{"compound": "α-cristobalite SiO2(101) with 4.9 single silanols per nm²", "system": "reaction O-Co(C5H5)* + NH3 → O-Co(NH2)* + CpH (co-reactant's ligand exchange; following O-H* + CoCp2 → O-Co(C5H5)* + CpH; the grafted Co is bonded to one O and one OH of the surface), 1.63 nm² cell", "method": "transition-state theory on ωB97M-V//r2SCAN+rVV10", "remark": "r2SCAN+rVV10 missed its lab check on barriers; a spin crossing wasn't calculated; the products lie above the transition state; the reference surface isn't in its lowest form", "log₁₀ of the first-order rate constant for reaction from the adsorbed state, in s⁻¹, at 100 °C": -14.7, "log₁₀ of the first-order rate constant for reaction from the adsorbed state, in s⁻¹, at 200 °C": -9.1, "log₁₀ of the first-order rate constant for reaction from the adsorbed state, in s⁻¹, at 300 °C": -5.6, "log₁₀ of the first-order rate constant for reaction from the adsorbed state, in s⁻¹, at 400 °C": -3.1}